Computed values

- gas-phase dissociative electron attachment e⁻ + Si(vinyl)4 → Si(vinyl)3⁻ + C2H3: CCSD(T)//ωB97X-D3(BJ) (remark: not checked against measurements) 0 K thermochemical threshold energy 2.77 eV